{"formula": "C2HfTi", "sg": "P4/mmm", "xc": "PET-OMAD-S (machine-learned potential)", "bulk modulus [GPa]": 248}
{"formula": "molybdenum ditelluride", "case": "isolated sheet, biaxially strained in plane by +2%", "xc": "LDA", "lowest optical phonon frequency at Γ (imaginary shown as negative) [cm^-1]": 118.9}
{"formula": "O6SnSr2Zr", "sg": "Amm2", "case": "under 2 GPa", "xc": "RPBE", "computed direct band gap [eV]": 2.476}
{"formula": "CaO6SrTi2", "sg": "I-42m", "xc": "PW91", "computed bandgap [eV]": 2.27}
{"formula": "La4Se3S", "sg": "Pm-3m", "xc": "r2SCAN", "bulk modulus [GPa]": 76}
{"formula": "WC-type chromium monocarbide", "xc": "PBEsol", "cell length a [angstrom]": 2.672, "cell parameter along the c axis [angstrom]": 2.603, "density ρ [g/cm3]": 6.604, "⟨dNN⟩ [angstrom]": 2.018, "shortest Cr–neighbor distance in the first coordination shell [angstrom]": 2.018, "first-shell Cr bond distance (max.) [angstrom]": 2.018}
{"formula": "N3NbTa2", "sg": "P3", "case": "uniaxial strain ε = -1.6% along [11-20]", "xc": "r2SCAN", "average lateral strain [%]": 0.419}
{"formula": "Al3AsSb2", "sg": "Imm2", "xc": "revPBE+D3(BJ)", "harmonic average of the effective mass of holes over crystal directions [m0]": 0.209, "G_Hill [GPa]": 32.48, "isotropic Young's modulus in the Voigt–Reuss–Hill (VRH) scheme [GPa]": 83.01, "ν (Hill average)": 0.278, "empirical Vickers hardness estimate [GPa]": 4.904}
{"formula": "Ag2Br6Se", "sg": "Fm-3m", "xc": "HSE06@PBE", "computed bandgap [eV]": 1.98}
{"formula": "B2CdHfO6", "sg": "R-3", "case": "under 3 GPa", "xc": "SevenNet-0 (machine-learned potential)", "cell volume per atom [Å3/atom]": 10.9}
{"formula": "MgO6Sn5", "sg": "P4mm", "xc": "MACE-MPA-0+D3(BJ) (machine-learned potential)", "remark": "without LO-TO splitting", "top zone-centre optical mode [cm^-1]": 621}
{"formula": "MnZn4", "sg": "Im-3m", "xc": "PBEsol", "remark": "not the ground state", "cell volume per atom [Å3/atom]": 18.0}
{"formula": "Cr3O10Sr5", "sg": "I4/mmm", "xc": "PBE+U", "magnetic moment per atom [μB/atom]": 0.06}
{"formula": "Pb3Zn2SeTe4", "sg": "C2/m", "case": "-0.8% uniaxial strain along [100]", "xc": "PBE", "computed bandgap [eV]": 0.33}
{"formula": "dhcp aluminum", "case": "+1% (0001) biaxial strain", "xc": "PBEsol", "DOS within ~0.2 eV of EF [states/eV per atom]": 0.412, "mean carrier speed at the Fermi energy [10⁵ m/s]": 12.94, "strain energy per atom [meV per atom]": 1.881, "mean in-plane stress σ∥ (positive = tensile) [GPa]": 1.824}
{"formula": "AlGa2N4Sc", "sg": "P-42m", "xc": "PET-MAD-S 1.6 (machine-learned potential)", "ΔHf [eV per atom]": -1.15}
{"formula": "ClF2La2Sb", "sg": "P4mm", "case": "lattice fixed to that of La2AsF2Cl", "xc": "PET-MAD-S 1.6 (machine-learned potential)", "C44 [GPa]": 28.42}
{"formula": "Sn5Ge3Si2", "sg": "Cm", "xc": "PET-MAD-S 1.6 (machine-learned potential)", "cell volume per atom [Å3/atom]": 28.3}
{"formula": "Ba2O6TaZr", "sg": "P4/mmm", "xc": "PBEsol", "cell volume per atom [Å3/atom]": 14.1}
{"formula": "CoCuSn2Ta2", "sg": "P3m1", "xc": "PET-OMat-S (machine-learned potential)", "ΔHf [eV per atom]": 0.06}
{"formula": "ReMoO6", "sg": "P4/mmm", "case": "at 7.5 GPa", "xc": "PBE", "cell volume per atom [Å3/atom]": 13.4}
{"formula": "Co3NiSi8", "sg": "C2/m", "case": "uniaxial strain ε = +2% along [100]", "xc": "PBE", "computed bandgap [eV]": 0.00}
{"formula": "Ba2FN", "sg": "P-3m1", "case": "+3% (0001) biaxial strain", "xc": "PBE", "static relative permittivity": 29.0}
{"formula": "BaO9Sr2Zr3", "sg": "P-3m1", "xc": "AM05", "harmonic average of the effective mass of holes over crystal directions [m0]": 1.216}
{"formula": "NbSbTe4", "sg": "P-6m2", "case": "under 1 GPa", "xc": "PBE+D3(BJ)", "(V − V0)/V0 [%]": -3.301}
{"formula": "InS", "case": "sheet, +0.8% biaxial strain in its plane", "xc": "PBEsol", "computed bandgap [eV]": 1.80}
{"formula": "MgTe2Zn", "sg": "R-3m", "xc": "PET-OMAD-S (machine-learned potential)", "cell volume per atom [Å3/atom]": 24.3}
{"formula": "L12 Ir3Ta", "xc": "PBEsol", "lowest optical phonon frequency at Γ (imaginary shown as negative) [cm^-1]": 130.0}
{"formula": "AgAlSSe", "sg": "R3m", "case": "-1.5% biaxial strain in the (0001) plane", "xc": "r2SCAN+D3(BJ)", "lowest optical phonon frequency at Γ (imaginary shown as negative) [cm^-1]": 39.60}
{"formula": "BaHfMgO6Zr", "sg": "Pmmm", "xc": "PBEsol", "me* [m0]": 0.38}
{"formula": "Ti2TaPd3Si3", "sg": "Amm2", "xc": "r2SCAN", "DOS within ~0.2 eV of EF [states/eV per atom]": 0.440}
{"formula": "RbAlSiO4", "sg": "P63", "xc": "HSE06@PBE", "computed direct band gap [eV]": 6.282}